Compound; Symmetry; Theory; Result
Gd2S3-type Y2O3; #62; r2SCAN; "Y 4d orbital occupancy per atom 1.2; mean energy of the filled yttrium 4d states measured from the valence band edge -2.32 eV; O 2p orbital occupancy per atom 4.9; mean energy of the filled oxygen 2p states measured from the valence band edge -1.73 eV"
RbTl2UCl6; #146; r2SCAN+U; "U 5f orbital occupancy per atom 3.2; mean energy of the filled uranium 5f states measured from the valence band edge -0.07 eV; Cl 3p orbital occupancy per atom 5.5; mean energy of the filled chlorine 3p states measured from the valence band edge -4.01 eV"
Sr2MgIn3Sn4; P-4m2; r2SCAN; "Sn 5p orbital occupancy per atom 3.1; occupied Sn 5p band centre relative to EF -2.76 eV"
Ti2VTe6; #12; r2SCAN+rVV10; "Ti 3d orbital occupancy per atom 2.8; occupied Ti 3d band centre relative to EF -2.20 eV; V 3d orbital occupancy per atom 3.9; occupied V 3d band centre relative to EF -1.61 eV; Te 5s orbital occupancy per atom 1.8; occupied Te 5s band centre relative to EF -11.05 eV"